Formula; Symmetry; Case; Theory; Remark; Result
a Si vacancy near the interface of SiO2 on Si(110); -; 4.7 Å into the Si from interface 1, at a site bonded to 4 Si; HSE06; one site in one model; "net spin magnetic moment in charge state -2 0.00 μB; shortest Si-Si distance across the vacancy in charge state -2 2.58 angstrom"
Ta substituting for one Ir atom at a depth of 3.5 Å in Si-terminated IrSi(011); -; lattice parameters b < a < c; BEEF-vdW on rescaled rev-vdW-DF2 geometries; the same calculation in rev-vdW-DF2 missed its lab check on pure metals; E_sub (Ta replacing Ir, solid Ta and Ir as references) 0.82 eV
C; Fd-3m; under a constant hydrostatic pressure of 4 GPa, in tension along [100], other stresses relaxed, stress and strain counted from the hydrostatic state; r²SCAN; -; "spacing of the C-C neighbours stretched most by the load at 0% strain in tension 1.536 angstrom; spacing of the C-C neighbours stretched most by the load at 1% strain in tension 1.541 angstrom; spacing of the C-C neighbours stretched most by the load at 2.5% strain in tension 1.547 angstrom; spacing of the C-C neighbours stretched most by the load at 5% strain in tension 1.559 angstrom; spacing of the C-C neighbours stretched most by the load at 7.5% strain in tension 1.571 angstrom; spacing of the C-C neighbours stretched most by the load at 10% strain in tension 1.584 angstrom"
ZB gallium arsenide; -; Sr-on-Ga substitution; DD-RSH-CAM; "a lower state may be missing; a further charge may be stable; this method missed its lab check"; lowest charge state that is stable -1 e
elementary step Ta(CH₃)₃Cl* + * → Ta(CH₃)₂Cl* + CH₃* on Al-terminated Al₃Ta(110); -; -; harmonic transition-state theory on optB88-vdW//rev-vdW-DF2; the same calculation in rev-vdW-DF2 missed its lab check on barriers; "log10(k_f/s⁻¹) at 200 °C 7.9; log10(k_f/s⁻¹) at 300 °C 8.9; log10(k_f/s⁻¹) at 400 °C 9.7; log10 of the reverse reaction rate per site in s⁻¹ at unit coverages and 300 °C 8.5"
asymmetric 77° grain boundary (3 -1 0)/(1 1 0) in δ-Ni2Si; -; -; RPBE; "not checked against measurements; may depend on the cell's size"; GB energy 0.83 J/m²
gas-phase DI channel e⁻ + COBr₂ → 2e⁻ + COBr⁺ + Br; -; -; B2GP-PLYP-D3(BJ)//ωB97X-D3(BJ); not checked against measurements; thermochemical threshold E_th(0 K) 10.61 eV
HfO₂ (polar orthorhombic Pca2₁) doped with Mg on 3.12% of the cation sublattice and charge-balanced by vacancies on 1.56% of O sites; -; biaxially strained (0%) (111) film, single Hf₃₁MgO₆₃ SQS, coherent polarization reversal through the tetragonal structure; HSE06 on r2SCAN+rVV10 geometries; "not checked against measurements; the tetragonal structure is distorted"; energy barrier for polarization reversal 62.8 meV per formula unit
hydroxylated monoclinic ZrO2(-111), with 4.5 bridging OH per nm²; -; "reaction O-H* + MoCl5 → O-MoCl4* + HCl at a full inhibitor layer of butanethiol (bound by BuSH + OH* → C4H9S* + H2O; 3.0 per nm²), 1.33 nm² cell"; r2SCAN+rVV10; "not checked against measurements; from a constrained structure, not a true saddle"; "transition-state energy relative to the separated reactants -0.54 eV; transition-state energy relative to the adsorbed state 1.80 eV; E_TS(inhibited) − E_TS(uninhibited), each at its best site 1.55 eV"
gaseous AsO2⁺; -; singlet, cation of: arsenic dioxide; B2GP-PLYP-D3(BJ)//ωB97X-D3(BJ); -; electronic energy difference (triplet minus singlet) 0.73 eV
β-silicon nitride; #176; Y-on-Si substitution, spin magnetic moments of 2 and 1 μB in charge states +1 and 0, respectively; r²SCAN; "it has rearranged away from the named sites; one charge would lose its carrier to a band; such barriers missed their lab check, and real ones can be far lower"; classical barrier for hole capture at charge state 0 (configuration-coordinate diagram) 0.20 eV
monoclinic HfO2; P21/c; Os on Hf's site, net spin 1 μB at charge -1 and 0 μB at charge -2; DD-r2SCAN + one-dimensional multiphonon theory with HSE06 coupling; such values missed their lab check badly, and real capture can be far faster; σ_n (direct multiphonon, 300 K, q = -1) 1.8e-17 cm²